According to rev-vdW-DF2, Al in place of one Ti atom 0.2 Å below the TiN(100) surface has an Al height above the topmost atoms of the clean surface of -0.13 Å, an off-center displacement of Al of 0.04 Å, a distance from the aluminum atom to its nearest nitrogen neighbor of 1.98 Å, a q_Bader(Al) of 2.35 e and a maximum displacement of the host atoms of 0.06 Å. According to rev-vdW-DF2, Al in place of one Rh atom 3.3 Å below the Si-terminated MnP-type RhSi(011) surface (axes b < a < c) has an Al height above the topmost atoms of the clean surface of -3.13 Å, an off-center displacement of Al of 0.21 Å, a distance from the aluminum atom to its nearest silicon neighbor of 2.54 Å, a distance from the aluminum atom to its nearest rhodium neighbor of 2.63 Å, a q_Bader(Al) of 1.85 e and a maximum displacement of the host atoms of 0.31 Å. At the rev-vdW-DF2 level, Al in place of one Ni atom 0.3 Å below the Ni/Si-terminated NiSi(111) surface (axes b < a < c) shows an Al height above the topmost atoms of the clean surface of 0.29 Å, an off-center displacement of Al of 0.64 Å, a distance from the aluminum atom to its nearest silicon neighbor of 2.46 Å, a distance from the aluminum atom to its nearest nickel neighbor of 2.65 Å, a q_Bader(Al) of 1.39 e and a maximum displacement of the host atoms of 0.45 Å. According to rev-vdW-DF2, Al in place of one Ti atom 4.7 Å below the Si-terminated C54-TiSi2(111) surface (axes a < b < c) (remark: the clean surface is partly reconstructed) has an Al height above the topmost atoms of the clean surface of -4.80 Å, an off-center displacement of Al of 0.12 Å, a distance from the aluminum atom to its nearest silicon neighbor of 2.54 Å, a distance from the aluminum atom to its nearest titanium neighbor of 3.09 Å, a q_Bader(Al) of 1.55 e and a maximum displacement of the host atoms of 0.13 Å. At the rev-vdW-DF2 level, Al in place of one Si atom 0.6 Å below the Si-terminated hexagonal MoSi2(10-11) surface shows an Al height above the topmost atoms of the clean surface of -0.43 Å, an off-center displacement of Al of 0.15 Å, a distance from the aluminum atom to its nearest silicon neighbor of 2.58 Å, a distance from the aluminum atom to its nearest molybdenum neighbor of 2.68 Å, a q_Bader(Al) of 1.07 e and a maximum displacement of the host atoms of 0.06 Å. At the rev-vdW-DF2 level, Al substituting for one Ta atom in the first layer of the Ta(110) surface shows an Al height above the topmost atoms of the clean surface of 0.00 Å, an off-center displacement of Al of 0.00 Å, a distance from the aluminum atom to its nearest tantalum neighbor of 2.83 Å, a q_Bader(Al) of -0.03 e and a maximum displacement of the host atoms of 0.10 Å. At the rev-vdW-DF2 level, Al in place of one Ir atom 4.6 Å below the stepped Ir(211) surface shows an Al height above the topmost atoms of the clean surface of -4.60 Å, an off-center displacement of Al of 0.01 Å, a distance from the aluminum atom to its nearest iridium neighbor of 2.70 Å, a q_Bader(Al) of 2.14 e and a maximum displacement of the host atoms of 0.02 Å. At the rev-vdW-DF2 level, Al in place of one Ti atom 4.5 Å below the Ti(0001) surface (remark: magnetic, but relaxed without spin) shows an Al height above the topmost atoms of the clean surface of -4.50 Å, an off-center displacement of Al of 0.02 Å, a distance from the aluminum atom to its nearest titanium neighbor of 2.83 Å, a q_Bader(Al) of -1.11 e and a maximum displacement of the host atoms of 0.08 Å. At the rev-vdW-DF2 level, a single Al dopant replacing a host atom 4.1 Å under the Cu(111) surface shows an Al height above the topmost atoms of the clean surface of -4.13 Å, an off-center displacement of Al of 0.01 Å, a distance from the aluminum atom to its nearest copper neighbor of 2.56 Å, a q_Bader(Al) of 1.56 e and a maximum displacement of the host atoms of 0.02 Å. At the rev-vdW-DF2 level, a single Al dopant replacing a host atom 4.6 Å under the Pt(111) surface shows an Al height above the topmost atoms of the clean surface of -4.57 Å, an off-center displacement of Al of 0.01 Å, a distance from the aluminum atom to its nearest platinum neighbor of 2.71 Å, a q_Bader(Al) of 2.12 e and a maximum displacement of the host atoms of 0.08 Å. At the rev-vdW-DF2 level, a single Al dopant replacing a host atom 4.6 Å under the Mo(100) surface shows an Al height above the topmost atoms of the clean surface of -4.60 Å, an off-center displacement of Al of 0.00 Å, a distance from the aluminum atom to its nearest molybdenum neighbor of 2.74 Å, a q_Bader(Al) of 0.93 e and a maximum displacement of the host atoms of 0.07 Å. At the rev-vdW-DF2 level, substitutional Al on one Si site 0.4 Å below the Si-terminated NbSi2(10-12) surface shows an Al height above the topmost atoms of the clean surface of -0.22 Å, an off-center displacement of Al of 0.18 Å, a distance from the aluminum atom to its nearest silicon neighbor of 2.57 Å, a distance from the aluminum atom to its nearest niobium neighbor of 2.78 Å, a q_Bader(Al) of 0.53 e and a maximum displacement of the host atoms of 0.10 Å.